Calculated properties

Our DFT code (r²SCAN) predicts that ZnTe with 10% ZnSe, doped with 10^20.6 cm⁻³ Li, grown at 1000 °C with anion share 1 (remark: in holes, at the solubility limit) has a doping limit in cm⁻³ (log10) of 20.49. VASP (PBEsol with hybrid band edges) predicts that SnSe, doped with 10^19 cm⁻³ Tl, grown at 500 °C with anion share 1 (remark: in holes, at the solubility limit) has a doping limit in cm⁻³ (log10) of 20.43. Our DFT code (r²SCAN) gives Na-doped SnSe (10^18.8 cm⁻³) grown at 400 °C with an anion share of 1 (remark: in holes, at the solubility limit) a doping limit in cm⁻³ (log10) of 20.19. Our DFT code (r²SCAN) predicts that Na-doped SnS (10^19.6 cm⁻³) grown at 550 °C with an anion share of 1 (remark: in holes, at the solubility limit) has a doping limit in cm⁻³ (log10) of 20.55. VASP (PBEsol with hybrid band edges) predicts that P-doped CdTe (10^17.4 cm⁻³) grown at 420 °C with an anion share of 0.2 (remark: in holes, at the solubility limit) has a doping limit in cm⁻³ (log10) of 16.17. VASP (PBEsol) gives ZnTe, doped with 10^20.2 cm⁻³ Sb and 10^17 cm⁻³ Cl, grown at 400 °C with anion share 0.3 (remark: in holes, at the solubility limit) a doping limit in cm⁻³ (log10) of 17.75. VASP (PBEsol) predicts that the 4H polytype of SiC containing 10^19.95 Al atoms/cm³ and 10^19.8 Ge atoms/cm³ as dopants after growth at 2200 °C with anion share 0.9 (remark: in holes, at the solubility limit) has a doping limit in cm⁻³ (log10) of 20.69. Our DFT code (r²SCAN) predicts that (Ta, O) co-doped MoS2–5% WS2 (10^20.6 cm⁻³ Ta, 10^16.3 cm⁻³ O) annealed at 675 °C after growth at 1100 °C in 10^−4 bar of hydrogen at anion share 0 (remark: hydrogen from H2 or its compound with the anion, whichever gives it the lower chemical potential; in holes, at the solubility limit) has a doping limit in cm⁻³ (log10) of 20.87. Our DFT code (r²SCAN) gives ZnTe, doped with 10^17 cm⁻³ As, grown at 1000 °C with anion share 0.95 (remark: in holes, at the solubility limit) a doping limit in cm⁻³ (log10) of 19.52. VASP (PBEsol with hybrid band edges) gives GaAs, doped with 10^20.5 cm⁻³ Be, grown at 1000 °C with anion share 0.67 (remark: in holes, at the solubility limit) a doping limit in cm⁻³ (log10) of 20.36. Our DFT code (r²SCAN) predicts that a solid solution of 50 mol% WSe2 in WS2, Nb-doped at a level of 10^19.6 cm⁻³, after growth at 1050 °C with anion share 0.7 (remark: in holes, at the solubility limit) has a doping limit in cm⁻³ (log10) of 20.93. Our DFT code (r²SCAN) predicts that WS2, doped with 10^20.61 cm⁻³ Nb, grown at 1100 °C with anion share 0.85 (remark: in holes, at the solubility limit) has a doping limit in cm⁻³ (log10) of 20.87. VASP (PBEsol) gives silicon (dopant: gallium, concentration: 10^19.8 atoms/cm³, growth temperature: 1000 °C) (remark: in holes, at the solubility limit) a doping limit in cm⁻³ (log10) of 20.06. VASP (PBEsol with hybrid band edges) predicts that GaSb, doped with 10^19.8 cm⁻³ Be, grown at 695 °C with anion share 0.9 (remark: in holes, at the solubility limit) has a doping limit in cm⁻³ (log10) of 20.08. HSE06 defect energies in mass action gives Ga-doped 4H-SiC (N_Ga = 10^20 cm⁻³, T_growth = 2150 °C, anion share = 1) (remark: in holes, at the solubility limit) a doping limit in cm⁻³ (log10) of 17.50. Our DFT code (r²SCAN) gives 4H-SiC, doped with 10^20.3 cm⁻³ Al, grown at 2100 °C with anion share 1 (remark: in holes, at the solubility limit) a doping limit in cm⁻³ (log10) of 20.57.